Task: estimate the ωB97M-V//ωB97X-D3(BJ) result for gaseous CdMe (name: methylcadmium) (remark: not checked against measurements).
Answer: vertical IP 7.04 eV, first adiabatic ionization energy 7.00 eV, E(neutral) − E(anion) with both at the neutral equilibrium geometry 0.84 eV, EA_adiab 0.94 eV and VDE of the anion 0.98 eV

Task: estimate the harmonic transition-state theory on r²SCAN+rVV10//rev-vdW-DF2 result for the reaction RhF5* → RhF4* + F* on Rh(111) (remark: the same calculation in rev-vdW-DF2 missed its lab check on barriers; the slab's lower magnetic state isn't used).
Answer: log10 of the rate constant of the forward reaction in s⁻¹ at 200 °C 8.5, log10 of the rate constant of the forward reaction in s⁻¹ at 300 °C 9.4, log10 of the rate constant of the forward reaction in s⁻¹ at 400 °C 10.0 and log10 of the reverse reaction rate per site in s⁻¹ at unit coverages and 300 °C 1.5